Computed values

formula & system & method & remark & ΔE$_{TS}$ relative to a lone neutral passivated DB and HF gas [eV] \\
\hline
•Si≡(Ge,O,Si) dangling bond near the interface of the HfO$_{2}$/SiO$_{2}$/Si$_{0.75}$Ge$_{0.25}$(001) stack with the Si$_{0.75}$Ge$_{0.25}$ strained to Si & 0.6 Å into the Si0.75Ge0.25 from interface 1, the upper (001) face of Si0.75Ge0.25 against SiO2, total charge 0, reaction: Si-H + HF → Si-F + H2 & hybrid DFT (HSE06) & one path at one site in one model; more than one step, with one saddle converged; not checked against measurements & 1.44 \\